{"formula": "Cu", "sg": "Fm-3m", "case": "interstitial Cu, Cu-Cu dumbbell on Cu's site, oriented about ⟨100⟩", "xc": "DFT (PBEsol)", "remark": "not checked against measurements", "formation energy E_f [eV]": 3.45}
{"formula": "an isolated pair of neutral Ru and Pt atoms", "case": "lowest electronic state found, the interaction energy over the bare nuclei's repulsion", "xc": "scalar-relativistic r²SCAN", "remark": "not checked against measurements; lacks spin-orbit coupling, which matters here", "screening function Φ(R = 1.1 Å)": 0.00336, "screening function Φ(R = 1.2 Å)": 0.00223, "screening function Φ(R = 1.3 Å)": 0.00147, "screening function Φ(R = 1.4 Å)": 0.000948, "screening function Φ(R = 1.5 Å)": 0.000584, "screening function Φ(R = 1.6 Å)": 0.000337}
{"formula": "In-Ga-Zn oxide (amorphous, 10:1:1 metal atomic ratio)", "case": "In atom (bonded to 5 O; to 4 O without the defect; 3.19 Å from the defect) at an O vacancy (charge 0; the missing O was bonded to 3 In; nearest metals In at 1.4 Å, In at 2.1 Å, In at 2.2 Å, In at 3.2 Å and In at 3.6 Å)", "xc": "r2SCAN meta-GGA", "remark": "such values missed their lab check, which had only other elements; a learned potential made the glass", "¹¹⁵In quadrupole coupling C_Q (eQV_zz/h) [MHz]": 284, "EFG asymmetry parameter η": 0.52}
{"formula": "wurtzite AlN", "sg": "P63mc", "case": "vacancy of N next to interstitial H, in its lowest form at each charge", "xc": "HSE06 hybrid DFT", "remark": "not checked against measurements", "change in defect formation energy at -1.5% volumetric strain under hydrostatic deformation, charge state 0 [meV]": 28, "change in defect formation energy at +1.5% volumetric strain under hydrostatic deformation, charge state 0 [meV]": -36, "ΔE_form (-2% biaxial strain, (001) plane, q = 0) [meV]": -10, "ΔE_form (+2% biaxial strain, (001) plane, q = 0) [meV]": -82, "formation energy at -1% strain under [100] uniaxial stress relative to the unstrained crystal, charge state 0, energetically most favourable orientation [meV]": -3, "formation energy at +1% strain under [100] uniaxial stress relative to the unstrained crystal, charge state 0, energetically most favourable orientation [meV]": -16}
{"formula": "splitting of an adsorbed CCHCHC molecule into 2 CHC adspecies on Ru(10-15)", "xc": "harmonic transition-state theory on rev-vdW-DF2", "remark": "this method missed its lab check on barriers", "log₁₀ of the forward rate constant k_f (s⁻¹) at 200 °C": 5.0, "log₁₀ of the forward rate constant k_f (s⁻¹) at 300 °C": 6.4, "log₁₀ of the forward rate constant k_f (s⁻¹) at 400 °C": 7.5, "log10 of the reverse rate coefficient in s⁻¹ per surface site at 300 °C, for unit coverages of the reacting species": 0.3}
{"formula": "0.25 ML O(fcc)/Ir(111)-(2×2)", "case": "surface Ir atom (bonded to 9 Ir, and to O of the adsorbate; 1.2 Å below the adsorbate-free surface's top heavy atom; Ir-Ir 2.66 to 2.75 Å, Ir-adsorbate O 2.05 Å) beside reacted acetic acid (split into C2H3O (on Ir and O) and OH (on Ir)), surface coverage 0.98 nm⁻²", "xc": "r²SCAN on r²SCAN+rVV10 geometries", "remark": "other products may be lower", "Q_Bader of Ir (ground state) [e]": 0.22, "Bader charge of Ir with the core hole (hole charge included) [e]": 0.04}
{"formula": "Si(100)-(2×1) with the dangling bond of every dimer atom saturated by one H", "case": "F atom (in C4F5; bonded to C; F-C 1.36 Å) of reacted hexafluorobutadiene (split into C4F5 (on Si) and F (on Si)), surface coverage 0.85 nm⁻²", "xc": "r²SCAN ΔSCF on r²SCAN+rVV10 geometries", "remark": "its lab check passed, but had no case like this; other products may be lower", "F 1s binding energy (referenced to the vacuum level of the adsorbate-free surface, calibrated to one measured line) [eV]": 691.79}
{"formula": "gaseous Sn(nBu)Cl2", "case": "name: butyldichlorotin", "xc": "binary-encounter-Bethe (BEB) theory on Hartree-Fock orbitals with an ωB97M-V threshold", "remark": "not checked against measurements", "peak total electron-impact ionisation cross-section [Å²]": 20.3, "incident electron energy at maximum ionization cross section [eV]": 70}